{"formula": "monoclinic B4P2O11", "sg": "C2, #5", "xc": "r²SCAN", "density [g/cm³]": 1.84, "energy above competing phases [meV/atom]": 38, "cohesive energy [eV/atom]": 6.15}